First-principles data

Calculations on a neutral Ge vacancy (site 1 of 3) in Fe11Ge5 in Pm-3m (32-atom cell, Ge-rich) with r2SCAN+rVV10 (remark: doubtful: it includes the strain energy of another functional's geometry) yield a formation energy of -0.47 eV.